First-principles data

a single Ru adatom on two layers of pseudomorphic Nb on Ta(110)
functional: transition-state theory on r2SCAN+rVV10
remark: not checked against measurements; the added element's arrangement is assumed
k_hop per path along the easiest direction (T = 25 °C): 22000 s⁻¹
k_hop per path along the easiest direction (T = 100 °C): 810000 s⁻¹
k_hop per path along the easiest direction (T = 250 °C): 4.8e+07 s⁻¹
k_hop per path along the easiest direction (T = 400 °C): 4.7e+08 s⁻¹

single Cu adatom on 0.25 ML I/Cu(100)
functional: transition-state theory on RPBE with r2SCAN+rVV10's prefactor
remark: not checked against measurements; the added element's arrangement is assumed
k_hop per path along the easiest direction (T = 25 °C): 500000 s⁻¹
k_hop per path along the easiest direction (T = 100 °C): 1.2e+07 s⁻¹
k_hop per path along the easiest direction (T = 250 °C): 4.2e+08 s⁻¹
k_hop per path along the easiest direction (T = 400 °C): 3.1e+09 s⁻¹

a single Co adatom on Mo(110) with In in a quarter of its top layer
functional: transition-state theory on r2SCAN+rVV10
remark: not checked against measurements; the added element's arrangement is assumed
k_hop per path along the easiest direction (T = 25 °C): 0.00035 s⁻¹
k_hop per path along the easiest direction (T = 100 °C): 0.59 s⁻¹
k_hop per path along the easiest direction (T = 250 °C): 2800 s⁻¹
k_hop per path along the easiest direction (T = 400 °C): 310000 s⁻¹

isolated Ru adatom on Rh(111) under 3% biaxial compressive strain
functional: transition-state theory on r2SCAN+rVV10 with PBEsol's prefactor
remark: not checked against measurements; the slab's magnetism may be an artefact; only a scale, as the barrier is under 3 kT
k_hop per path along the easiest direction (T = 250 °C): 2e+11 s⁻¹
k_hop per path along the easiest direction (T = 400 °C): 3.3e+11 s⁻¹

single Al adatom on clean tetragonal W2N(001) (β-Mo2N structure)
functional: transition-state theory on RPBE with rev-vdW-DF2's prefactor
remark: the same calculation in r2SCAN+rVV10 missed its lab check on barriers; the surface is metastable, as it has a lower form
k_hop per path along the easiest direction (T = 25 °C): 0.00081 s⁻¹
k_hop per path along the easiest direction (T = 100 °C): 1.3 s⁻¹
k_hop per path along the easiest direction (T = 250 °C): 5700 s⁻¹
k_hop per path along the easiest direction (T = 400 °C): 600000 s⁻¹

single molybdenum adatom on W(110) whose surface layer is a quarter Ag
functional: transition-state theory on r2SCAN+rVV10
remark: not checked against measurements; the added element's arrangement is assumed
k_hop per path along the easiest direction (T = 25 °C): 3e-18 s⁻¹
k_hop per path along the easiest direction (T = 100 °C): 3.8e-12 s⁻¹
k_hop per path along the easiest direction (T = 250 °C): 3.5e-05 s⁻¹
k_hop per path along the easiest direction (T = 400 °C): 0.25 s⁻¹

a single Mo adatom on Co(0001) with Bi in a quarter of its top layer
functional: transition-state theory on r2SCAN+rVV10 with RPBE's prefactor
remark: not checked against measurements; the adatom is metastable, as it's lower once it enters or rearranges the surface; the added element's arrangement is assumed
k_hop per path along the easiest direction (T = 25 °C): 3.6 s⁻¹
k_hop per path along the easiest direction (T = 100 °C): 850 s⁻¹
k_hop per path along the easiest direction (T = 250 °C): 430000 s⁻¹
k_hop per path along the easiest direction (T = 400 °C): 1.3e+07 s⁻¹

In adatom on Ru(0001)
functional: transition-state theory on PBEsol with r2SCAN+rVV10's prefactor
remark: the same calculation in r2SCAN+rVV10 missed its lab check on barriers
k_hop per path along the easiest direction (T = 25 °C): 6.3e+10 s⁻¹

a single Nb adatom on monolayer MoS2
functional: transition-state theory on PBEsol with r2SCAN+rVV10's prefactor
remark: the same calculation in r2SCAN+rVV10 missed its lab check on barriers
k_hop per path along the easiest direction (T = 25 °C): 0.021 s⁻¹
k_hop per path along the easiest direction (T = 100 °C): 17 s⁻¹
k_hop per path along the easiest direction (T = 250 °C): 35000 s⁻¹
k_hop per path along the easiest direction (T = 400 °C): 2.5e+06 s⁻¹

Mo adatom on Hf(0001)
functional: transition-state theory on r2SCAN+rVV10 with PBEsol's prefactor
remark: this method missed its lab check on barriers; functionals disagree on its spin; the slab's magnetism may be an artefact; only a scale, as the barrier is under 3 kT
k_hop per path along the easiest direction (T = 25 °C): 1.5e+11 s⁻¹
k_hop per path along the easiest direction (T = 100 °C): 2.5e+11 s⁻¹
k_hop per path along the easiest direction (T = 250 °C): 4.6e+11 s⁻¹
k_hop per path along the easiest direction (T = 400 °C): 6.5e+11 s⁻¹

a single Pd adatom on Pd(111)
functional: transition-state theory on PBEsol
remark: the same calculation in r2SCAN+rVV10 missed its lab check on barriers; only a scale, as the barrier is under 3 kT
k_hop per path along the easiest direction (T = 400 °C): 1.8e+11 s⁻¹

Zn adatom on bare TiN(111), Ti-terminated
functional: transition-state theory on rev-vdW-DF2
remark: the same calculation in r2SCAN+rVV10 missed its lab check on barriers; the program warned about an electronic state
k_hop per path along the easiest direction (T = 25 °C): 1.6e+10 s⁻¹
k_hop per path along the easiest direction (T = 100 °C): 4.2e+10 s⁻¹

single N atom adsorbed on clean AlN(10-10)
functional: transition-state theory on PBEsol with r2SCAN+rVV10's prefactor
remark: the same calculation in r2SCAN+rVV10 missed its lab check on barriers; assumes that the spin changes freely along the path
k_hop per path along the easiest direction (T = 25 °C): 1.2e-22 s⁻¹
k_hop per path along the easiest direction (T = 100 °C): 1.4e-15 s⁻¹
k_hop per path along the easiest direction (T = 250 °C): 1.7e-07 s⁻¹
k_hop per path along the easiest direction (T = 400 °C): 0.0052 s⁻¹

single germanium adatom on the clean (100) surface of silicon with a p(2×2) buckled-dimer reconstruction
functional: transition-state theory on rev-vdW-DF2 with r2SCAN+rVV10's prefactor
remark: the same calculation in r2SCAN+rVV10 missed its lab check on barriers; probably depends on the cell's size
k_hop per path along the easiest direction (T = 25 °C): 21000 s⁻¹
k_hop per path along the easiest direction (T = 100 °C): 960000 s⁻¹
k_hop per path along the easiest direction (T = 250 °C): 7.5e+07 s⁻¹
k_hop per path along the easiest direction (T = 400 °C): 8.4e+08 s⁻¹

single platinum adatom on the bare NiSi(010) surface indexed in the Pnma setting with b as the smallest lattice parameter
functional: transition-state theory on rev-vdW-DF2 with r2SCAN+rVV10's prefactor
remark: the same calculation in r2SCAN+rVV10 missed its lab check on barriers; probably depends on the cell's size; the thin slab distorts; the surface is metastable, as it has a lower form
k_hop per path along the easiest direction (T = 25 °C): 34 s⁻¹
k_hop per path along the easiest direction (T = 100 °C): 5400 s⁻¹
k_hop per path along the easiest direction (T = 250 °C): 1.7e+06 s⁻¹
k_hop per path along the easiest direction (T = 400 °C): 4.2e+07 s⁻¹

F adatom on Al(111)
functional: transition-state theory on PBEsol with r2SCAN+rVV10's prefactor
remark: the same calculation in r2SCAN+rVV10 missed its lab check on barriers
k_hop per path along the easiest direction (T = 25 °C): 2.6e+09 s⁻¹
k_hop per path along the easiest direction (T = 100 °C): 1e+10 s⁻¹
k_hop per path along the easiest direction (T = 250 °C): 5.1e+10 s⁻¹
k_hop per path along the easiest direction (T = 400 °C): 1.2e+11 s⁻¹